DFT results

DFT-r2SCAN gives KCa2La2Fe2TiSbO12 (P21) a computed direct gap Eg^dir of 0.45 eV. r²SCAN+U gives the lead manganese oxide Pb₂Mn₃O₈ (C2/m, no. 12) a formation energy from the elements of -1.73 eV atom⁻¹. DFT-PBEsol gives alpha-Al₂O₃ (R3̄c, no. 167) a formation energy from the elements of -3.10 eV atom⁻¹. When it is measured, the formation enthalpy is -1675.7 kJ/mol (corundum, single crystal, 298.15 K, combustion calorimetry). r²SCAN+rVV10 gives W₂As₃TeSe₃ (P312, no. 149) a net magnetization of 0.00 μB per atom.